Calculated properties

Task: estimate the HSE12 result for the (0001) surface of trigonal Na₃ScBr₆ (#163) (12.9 Å film).
Answer: ionization energy 8.68 eV

Q: What does r2SCAN+rVV10 give for a Ni-for-Pt substitution (Ni_Pt) in tetragonal RuPtAl₂ (#123) (1 in 8)?
A: The D(E) averaged from about 0.4 eV below to about 0.4 eV above E_F is 0.175 states/eV per atom.

Q: What does optB86b-vdW give for tetragonal VWCr₂ (#123)?
A: The D(E) averaged from about 0.4 eV below to about 0.4 eV above E_F is 0.632 states/eV per atom.

Q: What does OFR2 give for monoclinic ordered GaP₀.₅Sb₀.₅ (#12) (remark: doubtful: it includes the strain energy of another functional's geometry)?
A: The heat of formation is -0.01 eV per atom.

Task: estimate the HSEsol result for SrCaPdGa (Amm2).
Answer: D(E) averaged from about 0.2 eV below to about 0.2 eV above E_F 0.473 states/eV per atom and average Fermi velocity 5.945 10⁵ m/s

Task: estimate the r2SCAN+rVV10 result for Ca2PbSnO6 (P21/c) (remark: doubtful).
Answer: harmonic mean of the directional hole effective masses 2.044 m_0

Q: What does PBEsol give for a (101̄0) thin film of FeCo₄Pt (about 10 Å thick, with Ni for the outermost Co)?
A: The work function is 4.48 eV.

Task: estimate the HSE06 result for hexagonal MgAl₂B₆ (#191).
Answer: calculated band gap 0.00 eV

Q: What does r2SCAN+D3(BJ) give for Sn3Se4S2 (Cm)?
A: The crystal density is 5.391 g cm⁻³, the avg. NN distance r_NN is 2.640 angstrom, the cell length a is 36.89 angstrom, the unit cell dimension b is 3.775 angstrom, the unit-cell edge length c is 6.523 angstrom and the conventional unit cell angle β is 93.19 degrees.

Q: What does PBEsol give for tetragonal ordered CaAu₅Al₀.₅Ga₀.₅ (#115)?
A: The average volume per atom is 18.6 A^3/atom.

Task: estimate the r2SCAN+D3(BJ) result for Ag2SnS2Se (Cmc21).
Answer: harmonic mean of the directional hole effective masses 0.240 m_0

Q: What does HSE06 give for the (101̄0) surface of trigonal Ti₃TaSn₂ (#164) (12.1 Å film)?
A: The work function is 4.22 eV.